Crystal; Space group; System; Method; Remark; Result
silver perrhenate scheelite (001) surface; -; 14.5 Å thick; PW91; -; electron affinity (EA) 5.0 eV
Si2GeO6; C2, No. 5; V_Si^{×} center, supercell size: 36 atoms, reference: pure elements; DFT-PBE; -; energy of formation 14.0 eV
Ge2SSe; Pmc21; sheet, 2 layers; optB86b-vdW; -; electron affinity (EA) 3.7 eV
HfTa2Si6; C222, No. 21; Ta_Hf^{×} center, supercell size: 36 atoms, reference: pure elements; DFT-PBEsol; -; energy of formation 0.2 eV
Mg2Zn; -; thin film exposing the (001) face, t_film ≈ 10 Å, surface ∥ parent {0001}_hex, Cd replacing the outermost Mg; DFT-PBE; doubtful; electronic DOS in a window of about ±0.2 eV centered on the Fermi energy 0.380 states/eV per atom
kochkarite (PbBi4Te7); -; Pb_Te^{×} center (site 4 of 4), 36-atom host supercell; DFT (LDA); -; maximum spin magnetic moment on a single atom 0.635 Bohr magnetons
TaWGe2Si2 (100) surface; C2/m, No. 12; 16.4 Å thick; DFT-PBE; -; work function Φ 4.3 eV
Ca3Hg3As2P; P3; Si substituting for As (next to 6 Ca and 3 Hg), 1 in 6; DFT-PBE; -; "cell length a 7.663 angstrom; lattice parameter c 4.294 angstrom; mean distance between the dopant and its 9 nearest neighbours 3.057 angstrom; change in cell volume per atom -0.445 %"
Ge5C3; P-43m, No. 215; V_C^{×} center, 32-atom host supercell; GFN1-xTB (tight binding); -; "theoretical largest gap near EF 0.570 eV; theoretical HOMO-LUMO energy gap ΔEHL 0.570 eV"
LaAu (010) surface; Cmcm, No. 63; 17.0 Å thick; DFT-PBEsol; -; "avg. NN distance rNN 3.092 angstrom; slab thickness between the outermost nuclei 14.40 angstrom; minimum nearest-neighbour distance 3.024 angstrom"
BiSbTe3; P2_1/m, No. 11; nanosheet, layer count 2; HSE06@PBE; -; ionization potential (IP) 4.9 eV
2H-niobium diselenide; -; nanosheet, 1 monolayer; LDA (VWN); -; electronic DOS in a window of about ±0.2 eV centered on the Fermi energy 0.929 states/eV per atom